First-principles data

BaCdPF (R-3m, No. 166)
functional: DFT-r2SCAN
crystal density: 5.28 g cm⁻³
decomposition energy (negative if stable): 24 meV per atom
atomisation energy per atom: 3.87 eV/atom

V3Mn3C4 (C2/m)
functional: DFT-r2SCAN
heat of formation: -0.3 eV/atom